- ZrHfSr₂O₆ [I4/m, No. 87], Cl dopant on an O site (Cl_O) (6-fold site), 1 in every 24 substituted: PBEsol substitution energy 4.8 eV
- AlB₂P₃ [P3m1, No. 156], Zn dopant on an Al site (Zn_Al), 1 in every 4 substituted: PBE substitution energy 0.3 eV
- Ba₄Se₃S₅ [P1, No. 1], As dopant on a S site (As_S) (site 4 of 5), 1 in every 15 substituted: r2SCAN substitution energy 1.6 eV
- MgZrN2 [R-3m], In substituting for Mg, 1 in 7: PBE substitution energy 3.0 eV
- MgBaSe₂ [R3̄m, No. 166], As dopant on a Se site (As_Se), 1 in every 14 substituted: PET-OMat-S (machine-learned potential) substitution energy 2.4 eV
- In₃NP₂ [P3m1, No. 156], S dopant on a N site (S_N), 1 in every 4 substituted: PBEsol substitution energy -2.3 eV
- GaAgSeS [P4̄, No. 81], Hg dopant on a Ga site (Hg_Ga) (next to 4 S), 1 in every 8 substituted: PBEsol substitution energy 2.1 eV
- MoSeTe [P6̄m2, No. 187], Bi dopant on a Se site (Bi_Se), 1 in every 8 substituted: PET-MAD-S 1.6 (machine-learned potential) (remark: doubtful: it includes the strain energy of another functional's geometry) substitution energy 1.8 eV
- Li₂CsCl₃ [Cmcm, No. 63], Zn dopant on a Li site (Zn_Li), 1 in every 8 substituted: revPBE (remark: doubtful: it includes the strain energy of another functional's geometry) substitution energy 3.6 eV
- SnGe3 [R3m], Bi substituting for Ge (next to 1 Ge and 3 Sn), 1 in 21: PET-OMat-S (machine-learned potential) substitution energy 0.7 eV
- TaSi₅C₆ [P3m1, No. 156], N dopant on a C site (N_C) (site 3 of 6), 1 in every 24 substituted: PBE substitution energy -0.7 eV
- Ni₃CoFe₂B₆ [Amm2, No. 38], Cu dopant on a Ni site (Cu_Ni) (site 2 of 2), 1 in every 6 substituted: r2SCAN (remark: doubtful: it includes the strain energy of another functional's geometry) substitution energy 1.2 eV
- InGaAlAs3 [Pmm2], Sn substituting for Al, 1 in 4: r2SCAN (remark: doubtful: it includes the strain energy of another functional's geometry) substitution energy 1.8 eV
- rutile vanadium(IV) oxide, Ge dopant on a vanadium site (Ge_V), 1 in every 8 substituted: PBEsol substitution energy 2.4 eV
- epsilon-gallium monotelluride [P6̄m2, No. 187], P dopant on a Te site (P_Te) (site 1 of 2), 1 in every 16 substituted: PBEsol+D3 (remark: doubtful: it includes the strain energy of another functional's geometry) substitution energy 0.6 eV
- AlGaIn₂O₆ [P6̄m2, No. 187], Cd dopant on a Ga site (Cd_Ga), 1 in every 4 substituted: PBEsol substitution energy 4.3 eV
- Al₅GaSb₆ [P3m1, No. 156], Si dopant on an Al site (Si_Al) (site 1 of 5), 1 in every 15 substituted: r2SCAN (remark: doubtful) substitution energy 1.8 eV
- Ti₃TaSi₄ [Pmmm, No. 47], Ge dopant on a Si site (Ge_Si) (site 2 of 2), 1 in every 16 substituted: PBE (remark: doubtful: it includes the strain energy of another functional's geometry) substitution energy 0.3 eV
- GaAlP₂ [P4̄m2, No. 115], N dopant on a P site (N_P), 1 in every 16 substituted: PBEsol substitution energy 0.0 eV
- MoWTa₂S₈ [P1, No. 1], P dopant on a S site (P_S) (site 2 of 8), 1 in every 16 substituted: PBE (remark: doubtful: it includes the strain energy of another functional's geometry) substitution energy 2.1 eV
- BST 50/50 [P4mm, No. 99], N dopant on an O site (N_O) (site 3 of 4), 1 in every 18 substituted: PBEsol substitution energy 5.2 eV
- orthorhombic ferrous disulfide, Cl dopant on a S site (Cl_S), 1 in every 16 substituted: PBE substitution energy 1.2 eV
- HgNa₄P₂ [R3̄m, No. 166], Se dopant on a P site (Se_P), 1 in every 8 substituted: LAK (remark: doubtful: it includes the strain energy of another functional's geometry) substitution energy -0.5 eV
- half-Heusler SnInLi [F4̄3m, No. 216], Ge dopant on an In site (Ge_In), 1 in every 8 substituted: PET-OMAD-S (machine-learned potential) substitution energy 0.7 eV